{"compound": "Ag₂HgSnTe₄", "space_group": "#82", "method": "r2SCAN+rVV10", "volume [A^3/atom]": 33.3}